First-principles data

| Compound | Symmetry | System | Functional | Remark | Result |
|---|---|---|---|---|---|
| zinc-blende gallium monophosphide | - | pair made of H in an interstitial position and an O-for-P substitution, charge +2, Cs symmetry, local vibrational mode: the highest of 4, mainly a stretch of O-H | r2SCAN meta-GGA | - | harmonic vibrational wavenumber 3579 1/cm; ω$_{harm}$ (64-site cell, 1 k-point) 3592 1/cm; wavenumber ν̃ in the harmonic approximation for ²H on the defect's H site 2605 1/cm; ¹⁸O-labelled mode wavenumber in the harmonic approximation (label replacing the ¹⁶O of the defect) 3568 1/cm |
| monoclinic hafnium(IV) oxide | P2$_{1}$/c, No. 14 | pair made of Cu in an interstitial position and a S-for-O substitution, charge 0, spin 1/2, on the O site with 3 Hf at a mean 2.08 Å, about C1 symmetry, nucleus: S with 1 Cu at 2.20 Å and 3 Hf at 2.42 to 2.54 Å, part of the defect, 2.2 Å from the atom with the most spin | HSE06 hybrid DFT | this charge is never the stable one | ³³S quadrupolar coupling constant C$_{Q}$ -11.5 MHz; η 0.32; Voronoi atomic spin population ρ 0.006 electrons; spin-up minus spin-down p occupation in the atom's PAW sphere 0.001 electrons; N$_{d}$↑ − N$_{d}$↓ in the atom's PAW sphere 0.001 electrons |
| an O vacancy with added N near the interface of amorphous Al2O3 on amorphous InGa3Zn2O8 | - | 0.8 Å into the amorphous InGa3Zn2O8 from interface 2 | HSE06 hybrid DFT | one site in one model; the passivant doesn't stay bonded at the defect; this method missed its lab check | isotropic HFCC (14N) of the atom with the largest spin population, charge state +4 47.1 MHz |
| 4H-SiC | P63mc | P on Si's site next to Sc on Si's site, 4H polytype, charge +1, spin 1/2, on the quasi-cubic site of Si and the quasi-cubic site of Si, about C1 symmetry, nucleus: Si with 4 C at 1.86 to 1.88 Å, 1.86 Å from the atom with the most spin | HSE06 hybrid DFT | - | Voronoi atomic spin population ρ -0.001 electrons; site-projected net spin of s character (PAW sphere) -0.003 electrons; spin-up minus spin-down p occupation in the atom's PAW sphere -0.005 electrons; N$_{d}$↑ − N$_{d}$↓ in the atom's PAW sphere 0.008 electrons |